crystal & space group & system & theory & remark & result \\
\hline
Si$_{0.5}$Ge$_{0.5}$(100) with OH at each dimer's Si site and H at its Ge site, arranged on alternate sides of the dimer row & - & band of the bend of GeH bonded to three Si (mixed with the bend of GeH bonded to two Ge and Si; 2 modes per cell), 1.2 nm² cell & rev-vdW-DF2 & not checked against measurements; one random arrangement of the alloy & surface-normal component of the infrared intensity per cell 1.6 km/mol \\
B substituting for the Si of a Si dangling bond with three N back-bonds near the interface of Si$_3$N$_4$ on the polar faces of GaN & - & 5.1 Å into the amorphous Si3N4 from interface 2, the N face, (000-1), of GaN against Si3N4 & HSE06 hybrid DFT & one site in one model & net spin moment of the cell at charge 0 0.00 Bohr magnetons; length of the shortest bond formed by the B atom, with N, charge state 0 1.426 Å; IAO charge on the boron atom (q = 0) 0.40 e \\
4H-SiC & - & Mg incorporated on the Si sublattice neighboring S incorporated on the C sublattice, 4H polytype, charge +1, spin 1/2, on the quasi-cubic site of C and the quasi-cubic site of Si, about C1 symmetry, nucleus: Si with 4 C at 1.87 to 1.91 Å, 1.87 Å from the atom with the most spin & r2SCAN on HSE06 geometries & the isotropic part lacks core polarization & ²⁹Si Fermi contact term 22.6 MHz; anisotropic ²⁹Si hyperfine constant b (A∥ = a + 2b) 0.28 MHz \\
cyclo[CH2CH2CH2CH2CHCH] adsorbed on Si/Ti-terminated Ti5Si3(0001) & - & - & detailed balance with unit sticking on r2SCAN+rVV10//rev-vdW-DF2 & the same calculation in rev-vdW-DF2 missed its lab check on binding energies; run without spin, with rev-vdW-DF2's change with spin added; the program warned about an electronic state & common logarithm of the desorption rate coefficient k$_{des}$ in s⁻¹ at 200 °C -2.7; common logarithm of the desorption rate coefficient k$_{des}$ in s⁻¹ at 300 °C 0.9; common logarithm of the desorption rate coefficient k$_{des}$ in s⁻¹ at 400 °C 3.5 \\
ZnO & - & K incorporated on the Zn sublattice, charge 0, spin 1/2, about Cs symmetry, nucleus: Zn with 4 O at 1.96 to 1.99 Å, 3.34 Å from the atom with the most spin, mean of 2 alike & HSE06 hybrid DFT & the sign means little, as η is near 1 & eQV_zz/h (⁶⁷Zn) 4.40 MHz; asymmetry parameter of the electric-field-gradient (EFG) tensor 0.98 \\
pre-reaction complex of the gas-phase insertion Pt(CH$_3$)$_2$(CO)$_2$ + SiF$_2$ → Pt(SiF$_2$CH$_3$)(CH$_3$)(CO)$_2$ & - & singlet & r2SCAN-D4//ωB97X-D3(BJ) & not checked against measurements & H(298 K) − ΣH(free reactants, 298 K) -55.5 kJ/mol \\
amorphous oxide with a metal composition of In:Ga:Zn = 2:1:2 & - & Zn atom (bonded to 5 O; to 4 O without the defect; 3.91 Å from the defect) at interstitial H (charge -1; as H on metal; nearest metals Ga at 1.7 Å, In at 1.8 Å, Zn at 3.0 Å, In at 3.0 Å and Zn at 3.1 Å) & HSE06 on r2SCAN geometries & such values missed their lab check; a learned potential made the glass; usually not the lowest form at this charge; includes a lasting rearrangement of the glass & ⁶⁷Zn quadrupole coupling C_Q (eQV_zz/h) -28.2 MHz \\
α-quartz SiO2 & P3221 & P on Si's site next to a vacancy of Si, net spin 1 μB at charge -2 and 0 μB at charge -3, in a metastable form at charge -2 & HISS & one charge is never the lowest (negative U); an unsure charge correction; such values missed their lab check & E$_{rel}$ (q = -2, from the q = -3 geometry) 1.45 eV; Huang–Rhys factor for lattice relaxation after the charge-state change -3 → -2, evaluated in charge state -2 48; effective phonon energy ħΩ in charge state -2, along the -2/-3 configuration coordinate 25 meV; E$_{rel}$ (q = -3, from the q = -2 geometry) 1.47 eV; Huang–Rhys factor for lattice relaxation after the charge-state change -2 → -3, evaluated in charge state -3 46; effective phonon energy ħΩ in charge state -3, along the -2/-3 configuration coordinate 26 meV \\